Calculated properties

crystal; theory; remark; result
glassy 66.7SiO₂·16.7B₂O₃·16.7P₂O₅; r2SCAN+rVV10; a learned potential made the glass; "mass density (ρ) 2.214 g cm⁻³; Young's modulus 51.7 GPa; average coordination number of the cations 3.83; avg. bond length 1.548 Å; ΔE_form -2.66 eV/atom"
glassy Si₀.₅₆Al₀.₂₂Zr₀.₂₂O₁.₃₂₈N₀.₃₇₅; r2SCAN with HSE06's shift; a learned potential made the glass; "theoretical Tauc gap 4.25 eV; real part of the refractive index at 633 nm 1.822"